Simulation summary

hexagonal-diamond germanium (P6_3/mmc), +2.4% biaxial strain in the (0001) plane by r²SCAN -> lowest zone-center optical phonon frequency (negative if imaginary) 59.02 cm⁻¹